DFT results

Task: estimate the DFT (r2SCAN) result for the (001) surface of BaSiF6 [Fm-3m] (12.8 Å film).
Answer: ionization potential 8.65 eV

Task: estimate the DFT (r2SCAN) result for W_Cr in BaCrO4 [I4_1/a] (sublattice concentration 1/10) (remark: doubtful: two programs disagree under PBEsol).
Answer: substitutional energy -1.76 eV

Task: estimate the hybrid DFT (HSE06) result for a La2Sb(001) slab [Pnma] (15.7 Å thick film).
Answer: electronic density of states near the Fermi level (within about 0.2 eV) 0.889 states/eV per atom

Q: What does DFT (r2SCAN) give for Ag_Pt (next to 8 Pt, 2 Sb and 2 Zn) in Pt6ZnSb [P4/mmm] (sublattice concentration 1/24)?
A: The lattice parameter a is 3.979 Å, the length of lattice vector c is 7.942 Å, the mean distance between the dopant and its 12 nearest neighbours is 2.838 Å and the per-atom volume change ΔV/V_0 is 0.529 %.